{"formula": "an O vacancy near the interface of amorphous Al2O3 on amorphous SiO2", "case": "0.5 Å into the amorphous SiO2 from interface 1, at a site bonded to 1 Al + 1 Si", "xc": "HISS", "remark": "one site in one model; shallow levels aren't counted", "stable charge state at the VBM of amorphous Al2O3 [e]": 2, "equilibrium defect charge in the n-type limit, EF = EC of amorphous Al2O3 [e]": 0.00}